{"formula": "(110) rs-MgO/rs-BeO SL", "case": "2 and 1 cation planes in turn, stress-free", "xc": "PBEsol", "remark": "not checked against measurements", "energy relative to 0.667 rock-salt MgO + 0.333 wurtzite BeO [meV per formula unit]": 305.5}